First-principles data

Task: estimate the r²SCAN+rVV10 result for SbBSe [R-3m].
Answer: formation energy 0.50 eV/atom